Calculated properties

Q: What does BLYP give for La2RhPdB2N2 (P-4m2)?
A: The ΔH_f is -1.06 eV atom⁻¹.

Task: estimate the GGA-PBEsol result for Au3TeO3F3 (R3).
Answer: ΔH_f -0.53 eV atom⁻¹

Q: What does r²SCAN give for La4RuNi3 (Pmm2) (remark: doubtful: it relaxed to a cell whose proportions differ from the given one's by over 8%)?
A: The ΔH_f is -0.25 eV atom⁻¹.

Task: estimate the LDA result for Rb2AgAuH6 (I4/mmm) (remark: doubtful: it includes the strain energy of another functional's geometry).
Answer: ΔH_f -0.24 eV atom⁻¹

Task: estimate the mBEEF result for Cd4SSe2Te (P-4m2) (remark: doubtful: it includes the strain energy of another functional's geometry).
Answer: ΔH_f -0.65 eV atom⁻¹

Task: estimate the r²SCAN result for CoNb2O6 (C2/m).
Answer: ΔH_f -2.47 eV atom⁻¹

Task: estimate the PET-MAD-S 1.6 (machine-learned potential) result for zinc(II) selenide (P63/mmc).
Answer: ΔH_f -0.53 eV atom⁻¹
As measured, ZnSe (F-43m) has a formation enthalpy of -163.18 kJ/mol.

Q: What does r²SCAN give for PbCd5Se4Te2 (P3m1)?
A: The ΔH_f is -0.62 eV atom⁻¹.

Task: estimate the SevenNet-l3i5 (machine-learned potential) result for ScLiAlSn (Pmmm) (remark: doubtful: it relaxed to a cell whose proportions differ from the given one's by over 8%).
Answer: ΔH_f -0.44 eV atom⁻¹

Task: estimate the GGA-PBEsol result for copper titanate (Pnma).
Answer: ΔH_f -1.98 eV atom⁻¹

Task: estimate the LDA result for Ba3SrGe2O6 (P-3m1) (remark: doubtful: it includes the strain energy of another functional's geometry).
Answer: ΔH_f -2.69 eV atom⁻¹

Q: What does RPA@r2SCAN give for SrCaSn2O6 (P4/mmm)?
A: The ΔH_f is -2.44 eV atom⁻¹.

Q: What does HSE give for Pb5SnS5Se (Pm)?
A: The ΔH_f is -0.52 eV atom⁻¹.

Q: What does PBEsol+D3(BJ) give for SrAg4Ge3 (P4/mmm) (remark: doubtful: it includes the strain energy of another functional's geometry)?
A: The ΔH_f is -0.16 eV atom⁻¹.

Q: What does rev-vdW-DF2 give for Pb3Ni2O5 (Cmmm)?
A: The ΔH_f is -0.98 eV atom⁻¹.

Task: estimate the mBEEF result for WReS2Se2 (P3m1) (remark: doubtful: it includes the strain energy of another functional's geometry).
Answer: ΔH_f -0.31 eV atom⁻¹